Computed values

* tetragonal Mn2CoPd9 (P4/mmm): DFT (r2SCAN) net magnetization 1.1 μ_B/atom
* orthorhombic Ba2CoCuN2 (Pmmm): AM05 net magnetization 0.0 μ_B/atom
* rhombohedral VHg (R-3m): SCAN+rVV10 (remark: not the ground state; doubtful: it relaxed to a cell whose proportions differ from the given one's by over 8%) net magnetization 1.3 μ_B/atom
* tetragonal Li2MnSiSe4 (I-42m), +1.5% biaxial strain in the (001) plane: DFT (PBEsol) net magnetization 0.6 μ_B/atom
* hexagonal PtNi7 (P-6m2): DFT (r2SCAN) net magnetization 0.7 μ_B/atom
* LaMn2SiN (Cmcm): DFT (PBEsol) net magnetization 0.0 μ_B/atom
* monoclinic Pb2CuWO6 (C2/m): hybrid DFT (HSE06) net magnetization 0.1 μ_B/atom
* monoclinic C16H24F4CuN2 (C2): r²SCAN+D3(BJ) net magnetization 0.0 μ_B/atom
* CuFeCoSnGe (Pmma), spins 90° spiral: DFT (PBEsol) net magnetization 0.0 μ_B/atom
* tetragonal HfNbV2N4 (P4/mmm): HLE17 net magnetization 0.6 μ_B/atom
* tetragonal TaFeNi2 (P4/mmm): DFT (r2SCAN) net magnetization 0.2 μ_B/atom
* CaCoS2O8 (C2/m), +1% uniaxial strain along [100]: PBEsol+U net magnetization 0.2 μ_B/atom
* orthorhombic IrCr2SbO8 (Cmmm), -1.5% uniaxial strain along [001]: DFT (r2SCAN) (remark: doubtful) net magnetization 0.3 μ_B/atom
* tetragonal Li2YbGdF8 (I-4): PBEsol+SOC (remark: 4f moments left out) net magnetization 0.6 μ_B/atom
* CuNi5Zn2 (I4/mmm): r²SCAN+rVV10 net magnetization 0.2 μ_B/atom
* monoclinic Mn3Pt5 (P2/m), -1% biaxial strain in the (001) plane: DFT (r2SCAN) net magnetization 0.0 μ_B/atom
* trigonal Sr3NiSb2O9 (P-3m1): DFT (PBEsol) net magnetization 0.1 μ_B/atom
* monoclinic Sr2CuP2O8 (C2/m): optB88-vdW (remark: doubtful: a missing or small moment may come from starting with too little spin, or none) net magnetization 0.0 μ_B/atom
* infinite-layer LaNiO2: LDA+U net magnetization 0.2 μ_B/atom
* hexagonal VCo6Ge6 (P6/mmm): optB86b-vdW net magnetization 0.1 μ_B/atom
* Fe4RhPd3 (P4/mmm): hybrid DFT (HSE06) net magnetization 1.9 μ_B/atom
* orthorhombic PtNi (Pmmn), +2% uniaxial strain along [001]: DFT-LDA net magnetization 0.4 μ_B/atom [lab value: unstrained PtNi (disordered, Fm-3m): saturation moment per atom = 0.25 μB (disordered, vibrating sample magnetometer)]
* tetragonal GdSn3 (P4/mmm), -0.5% uniaxial strain along [110]: DFT (r2SCAN) net magnetization 0.0 μ_B/atom
* BiFeO3 (P4mm), +2.4% uniaxial strain along [110], other dimensions held: hybrid DFT (HSE06) net magnetization 0.0 μ_B/atom [lab value: BiFeO3 (perovskite): saturation moment per atom = 0.01 μB (in a saturating field, 5 K, weak ferromagnetism of canted antiferromagnet, epitaxial film, SQUID magnetometry)]
* rhombohedral LiTmSe2 (R-3m): DFT (PBEsol) net magnetization 0.5 μ_B/atom
* monoclinic Ti4VSe8 (C2/m): DFT (PBEsol) net magnetization 0.1 μ_B/atom
* CrV2NbN4 (C2/m): DFT (r2SCAN) net magnetization 0.7 μ_B/atom
* tetragonal MgNbCo4Ga2 (P4/mmm): LAK net magnetization 0.2 μ_B/atom
* trigonal Zn2NiO3 (P-3m1): TASK net magnetization 0.3 μ_B/atom
* orthorhombic Pb2FeTaO6 (Pmm2), +2% uniaxial strain along [001], other dimensions held: hybrid DFT (HSE06) (remark: not the ground state) net magnetization 0.5 μ_B/atom
* diaboleite (H4Pb2CuO4Cl2): hybrid DFT (HSE06) net magnetization 0.1 μ_B/atom
* tetragonal MnRh2In (P4/mmm), +2% biaxial strain in the (001) plane: WC net magnetization 1.1 μ_B/atom